First-principles data

Task: estimate the DFT-PBEsol result for trigonal Ni₂Pd₃Mg (P-3m1).
Answer: magnetic moment 0.22 μB per atom

Q: What does r2SCAN+rVV10 give for CaLaRh2 (Fm-3m)?
A: The density of electronic states g(E) within roughly 0.2 eV on either side of the Fermi level is 0.462 states/eV per atom and the mean magnitude of the group velocity on the Fermi surface is 6.121 10⁵ m/s.

Q: What does WC give for tetragonal ordered Sr₀.₈Ca₀.₂S (I4/mmm)?
A: The reciprocal of the direction-averaged inverse hole effective mass is 0.486 m0.

Task: estimate the HISS result for monoclinic Ag₃AsS₂Te₂ (C2) (remark: doubtful).
Answer: reciprocal of the direction-averaged inverse hole effective mass 0.317 m0